formula & space group & method & reflectance (450 nm) [%] & reflectance (550 nm) [%] & reflectance (633 nm) [%] & reflectance (650 nm) [%] \\
\hline
hexagonal LaAgIn & P-6m2, No. 187 & r2SCAN & 42 & 59 & 60 & 59 \\
PtSnBi3 & C2/m & r2SCAN+rVV10 & 66 & 67 & 67 & 66 \\
trigonal SrMgZn2Ga2 & P-3m1, No. 164 & r2SCAN & 63 & 59 & 58 & 59 \\
Sc3Ni4Al2 & C2/m & r2SCAN & 47 & 53 & 54 & 54 \\
Cu3BSe4 & I-42m & r2SCAN & 9 & 5 & 42 & 48 \\
BaPtIn2 & Cmcm & r2SCAN & 49 & 51 & 54 & 55 \\
hexagonal LaCo3Ga2 & P6/mmm, No. 191 & r2SCAN & 49 & 57 & 56 & 57 \\
tetragonal Sr2PdAu3Zn4 & P-4m2, No. 115 & r2SCAN & 65 & 69 & 71 & 71 \\
tetragonal LaZr2Pt2 & I4/mmm, No. 139 & r2SCAN & 45 & 56 & 53 & 53 \\
monoclinic Er10Ru10C19 & Cm, No. 8 & r2SCAN & 43 & 42 & 42 & 42 \\
ScTa4C4 & I4/m & r2SCAN & 52 & 50 & 51 & 53 \\
BaPt2Al5 & Immm & r2SCAN & 48 & 52 & 61 & 61 \\
tetragonal Ca2MgAgN & P4/mmm, No. 123 & r2SCAN & 41 & 29 & 17 & 15 \\
tetragonal MgAgGa & I4mm, No. 107 & r2SCAN & 74 & 64 & 68 & 69 \\
Bi-V & - & r2SCAN+rVV10 & 72 & 79 & 82 & 81 \\
monoclinic Ag5AuTe6 & C2/m, No. 12 & r2SCAN+rVV10 & 21 & 56 & 80 & 82 \\
triclinic SrAu6Al3 & P1, No. 1 & r2SCAN & 61 & 65 & 66 & 66 \\
cubic MgPdAgIn & F-43m, No. 216 & r2SCAN & 44 & 20 & 88 & 91 \\
HfZr2Ge2 & P4/mbm & r2SCAN & 43 & 48 & 46 & 46 \\
monoclinic NiPt3Ge4 & Pm, No. 6 & r2SCAN & 51 & 53 & 51 & 51 \\
rhombohedral Y8As4PSe3 & R-3m, No. 166 & r2SCAN & 31 & 24 & 22 & 21 \\
orthorhombic Y3IrPtAl2Sn2 & Amm2, No. 38 & r2SCAN & 43 & 48 & 47 & 47 \\
orthorhombic ZrTaB3 & Cmcm, No. 63 & r2SCAN & 49 & 51 & 53 & 53 \\
trigonal Ce2AgO2S2 & P-3m1, No. 164 & r2SCAN & 28 & 29 & 23 & 23 \\
orthorhombic CsTl2Bi & Pmmn, No. 59 & r2SCAN+rVV10 & 52 & 49 & 45 & 45 \\
monoclinic Ag8Ga2Al3 & C2/m, No. 12 & r2SCAN & 68 & 66 & 66 & 65 \\
orthorhombic CaAl3 & Pmmn, No. 59 & r2SCAN & 69 & 65 & 64 & 64 \\
tetragonal Ti8Rh3Pd & P4/mmm, No. 123 & r2SCAN & 55 & 64 & 61 & 60 \\
CeMg2Si2-type BaPd2As2 & - & r2SCAN & 34 & 38 & 38 & 38 \\
orthorhombic Sc3Pd2Ga7 & Cmmm, No. 65 & r2SCAN & 55 & 57 & 56 & 57 \\
tetragonal SrMnFeP2 & I-4m2, No. 119 & r2SCAN & 34 & 41 & 42 & 43 \\
Sr2AgO2F2 & I4/mmm & r2SCAN & 4 & 7 & 46 & 49 \\